Computed values

Formula & System & Method & Remark & Result \\
\hline
organosilicate glass (SiCOH) with CH3/Si = 2/3 (Si₂₇C₁₈O₄₅H₅₄ model) & reaction Si-CH3 + H2O → Si-OH + CH4 of one molecule with one Si-CH3 bond, attack at the Si of one SiO3C1 unit, 1.83 Å bond picked for low saddle-point energy, leaving C attached to 3 H and 1 Si at 110°, 111° and 113° to this bond & r²SCAN on r²SCAN+rVV10 geometries & barely checked against measurements; the glass is a bond-switching model; probably about 0.2 eV too low, to judge by coupled cluster on molecules & transition-state energy relative to the gas-phase molecule and pristine glass 1.73 eV; activation barrier ΔE‡ referenced to the molecule's most stable precursor state at the bond 1.99 eV \\
Ru(0001), with a quarter layer of O in hcp hollows (2×2) & reaction Ru(EtCp)2 → Ru(EtCp)* + EtCp* (Ru(EtCp)2 = bis(ethylcyclopentadienyl)ruthenium), 1.01 nm² cell & optB88-vdW//r²SCAN+rVV10 & r2SCAN+rVV10 missed its lab check on barriers; a structure isn't fully relaxed; the saddle may be that of another motion & ΔETS (vs. separated reactants) 0.41 eV \\
bare TiN(100) & reaction [C4H10N]* + Ru(tmm)(CO)3 → [C4H10N]Ru(tmm)(CO)2* + CO (Ru(tmm)(CO)3 = tricarbonyl(trimethylenemethane)ruthenium) at a full inhibitor layer of butylamine (bound by BuNH2 → C4H10N* + ½ H2; 5.6 per nm²), less one molecule per cell,, 1.78 nm² cell & rev-vdW-DF2//r²SCAN+rVV10 & not checked against measurements; a higher saddle may lie on the way; a spectator ligand has slipped on or left its metal; an unconfirmed saddle & ΔETS (vs. separated reactants) 1.95 eV \\
monoclinic ZrO₂(-111), hydroxylated (4.5 bridging OH per nm²) & reaction [C5H7O2]* + Hf(NMe2)4 → NMe2* + [C5H7O2]Hf(NMe2)3* (Hf(NMe2)4 = tetrakis(dimethylamido)hafnium) at a full inhibitor layer of acetylacetone (enol) (bound by Hacac + OH* → C5H7O2* + H2O; 3.0 per nm²), 1.33 nm² surface unit cell & rev-vdW-DF2//r²SCAN+rVV10 & not checked against measurements; from a constrained structure, not a true saddle & ΔETS (vs. separated reactants) 3.71 eV; energy barrier with respect to the adsorbed state 4.21 eV \\
bare Co(0001) & reaction MoCp2H2 → C10H11Mo* + H* (by C-H scission; MoCp2H2 = bis(cyclopentadienyl)dihydridomolybdenum), 0.84 nm² cell & optB88-vdW//r²SCAN+rVV10 & r2SCAN+rVV10 missed its lab check on barriers; a higher saddle may lie on the way & ΔETS (vs. separated reactants) -1.47 eV \\
clean Mo(110) & reaction Mo(C6H6)2 → C12H11Mo* + H* (by C-H scission) at a full inhibitor layer of acetic acid (bound by AcOH → C2H3O* + O* + ½ H2; 3.9 per nm²), 1.54 nm² surface unit cell & r²SCAN+rVV10 & not checked against measurements; a structure isn't fully relaxed; the top may be a constrained point on the way into the layer & ΔETS (vs. separated reactants) 1.27 eV; ETS(inhibited) − ETS(uninhibited), each at its best site 4.63 eV \\
clean W(110) & reaction [C4H10O3P]H* + Ru(EtCp)2 → [C4H10O3P]Ru(EtCp)* + EtCpH (Ru(EtCp)2 = bis(ethylcyclopentadienyl)ruthenium) at a full inhibitor layer of butylphosphonic acid (bound by BuPO3H2 → PC4H10O3* + ½ H2; 5.4 per nm²), less one molecule per cell,, 1.48 nm² surface unit cell & optB88-vdW//r²SCAN+rVV10 & not checked against measurements; from a constrained structure, not a true saddle; the reference layer relaxed to a lower form & ΔETS (vs. separated reactants) 5.03 eV; energy barrier with respect to the adsorbed state 5.78 eV \\
amorphous SiO2 with 4.1 OH per nm² & reaction O-[C4H12NSi]* + AlMe2(OiPr) → O-AlMe(OiPr)* + [C4H12NSi]Me (AlMe2(OiPr) = isopropoxodimethylaluminium) at a full inhibitor layer of bis(dimethylamino)dimethylsilane (bound by SiMe2(NMe2)2 + H* → SiC4H12N* + C2H7N; 2.1 per nm²), less one molecule per cell,, 1.45 nm² cell & optB88-vdW//r²SCAN+rVV10 & not checked against measurements; one patch of a glass that a learned potential made; the reference layer relaxed to a lower form; the slab has a lower form & ΔETS (vs. separated reactants) 0.61 eV; energy barrier with respect to the adsorbed state 2.30 eV; energy change of reaction from isolated reactants to adsorbed products -1.40 eV; ΔE, separated reactants → separated products -0.61 eV \\